Calculations on a surface Co atom (bonded to 9 Co, and to C of the adsorbate; 0.1 Å above the adsorbate-free surface's top heavy atom; one of 2 alike) beside the adsorbed product of the step Co(C5H5)(CO)* → Co(C5H5)* + CO* (earlier: CoCp(CO)2 dissociates at its bond to CO) on bare Co(0001) slab (coverage 1.19 × 10¹⁴ cm⁻²) with PBEsol ΔSCF on r²SCAN+rVV10 geometries (remark: its lab check passed, but had no case like this; its calibration, in a metal, may not carry over; the product may have lower forms; about the mean of a spin-split line) yield a BE(Co 2p3/2) relative to the Fermi edge with single-line experimental calibration of 778.70 eV.